Computed values

HSEsol gives a sheet of HfPtSSe3 [Cm] (2 layers) (remark: doubtful) an electron affinity χ of 4.76 eV. HSE06@PBE predicts that a free-standing 2D crystal of SiC [P6̄m2] (1-layer slab) has an electron affinity χ of 2.12 eV. In the lab, SiC (4H, P63mc) shows an electron affinity of 3.1 eV. DFT (LDA) gives the (110) PdCdO₂ surface [Pmna] (7.0 Å thin film) an electron affinity χ of 5.27 eV. DFT (LDA) predicts that a free-standing 2D crystal of BiSb₃Te₆ [Cm] (2-layer stack) has an electron affinity χ of 4.58 eV.